DFT results

Task: estimate the SevenNet-l3i5 (machine-learned potential) result for a (010) slab of orthorhombic SnMg₂O₄ (Pbam) (4.9 Å thick layer).
Answer: surface energy per unit area 0.92 J m⁻²